DFT results

[LDA] B4Sb3As (P-43m) (remark: doubtful: it includes the strain energy of another functional's geometry): formation energy referenced to the F-43m phases of BSb and BAs = 42.62 meV per atom